DFT results

Cr3Rh7 (Amm2), (100) surface by DFT-r2SCAN => surface energy 2.11 J/m²
ZnPo (F-43m), (211) surface by DFT-r2SCAN => surface energy 0.36 J/m²
trigonal Fe5Ge (P-3m1), (01-11) face by DFT-r2SCAN => surface energy 2.17 J/m²
tetragonal Mo4FeB3 (I4/mcm), (112) face by DFT-r2SCAN => surface energy 3.25 J/m²
Mg4ZnSe5 (R3m), (11-20) surface by r2SCAN+rVV10 => surface energy 0.60 J/m²
monoclinic Fe5B2 (C2/c), (311) face by DFT-r2SCAN => surface energy 2.66 J/m²
BaAu3Cd2 (Cmcm), (110) surface by DFT-r2SCAN => surface energy 0.66 J/m²
CdZn4Te5 (I-4), (312) surface by r2SCAN+rVV10 => surface energy 0.42 J/m²
hexagonal Zr6NiGa2 (P-62m), (20-21) face by DFT-r2SCAN => surface energy 1.82 J/m²
rhombohedral K3SbSe4 (R3c), (10-11) face by DFT-r2SCAN => surface energy 0.25 J/m²
orthorhombic Lu3InS6 (Cmc21), (021) face by r2SCAN+rVV10 => surface energy 0.82 J/m²
orthorhombic HfAg3 (Pmmn), (001) face by DFT-r2SCAN => surface energy 1.35 J/m²
Pr12MgNi6 (Im-3), (110) surface, no spin by DFT-r2SCAN => surface energy 0.93 J/m²
orthorhombic SmGaSb2 (C2221), (041) face by DFT-r2SCAN => surface energy 0.73 J/m²
monoclinic Sc3RuSi3 (C2/m), (20-1) face by DFT-r2SCAN => surface energy 1.25 J/m²
cubic Co2RuAl (Fm-3m), (311) face by DFT-r2SCAN => surface energy 2.68 J/m²
tetragonal LaAgSb2 (P4/nmm), (112) face by DFT-r2SCAN => surface energy 0.75 J/m²
monoclinic Sc8RuAg2 (C2/m), (40-3) face by DFT-r2SCAN => surface energy 1.29 J/m²
orthorhombic Ti3IrO (Cmcm), (001) face by DFT-r2SCAN => surface energy 2.08 J/m²
cubic Mg3HgS4 (P-43m), (310) face by DFT-r2SCAN (remark: perhaps lowered by a distortion) => surface energy 0.70 J/m²
Fe3Co4Ge (P4/mmm), (001) surface by DFT-r2SCAN => surface energy 2.38 J/m²
MnPd6Zn5 (Cmmm), (010) surface by DFT-r2SCAN => surface energy 1.51 J/m²
In3Se2 (R-3m), (01-18) surface by r2SCAN+rVV10 => surface energy 0.39 J/m²
hexagonal V2AlN (P63/mmc), (20-21) face by DFT-PBEsol => surface energy 2.17 J/m²
Hf3AlO (Cmcm), (131) surface by DFT-PBEsol => surface energy 1.98 J/m²
rhombohedral ZnGaPS (R3m), (11-20) face by DFT-r2SCAN => surface energy 0.73 J/m²
LaV3O9 (P21/m), (010) surface by DFT-r2SCAN => surface energy 0.53 J/m²
monoclinic NiRh2Se4 (C2/m), (30-1) face by r2SCAN+rVV10 => surface energy 0.77 J/m²
orthorhombic LiMnVO4 (Cmcm), (010) face by r2SCAN+U => surface energy 0.64 J/m²
Cu2MgIn2S5 (Cm), (010) surface by DFT-r2SCAN => surface energy 0.58 J/m²
trigonal ZrSnSe4 (P-3m1), (0001) face by r2SCAN+rVV10 => surface energy 0.15 J/m²
hcp Co (P63/mmc), (0001) face by DFT-r2SCAN => surface energy 2.18 J/m² [lab value: Co (β (HCP), P63/mmc): mean surface energy 2.1 J/m²]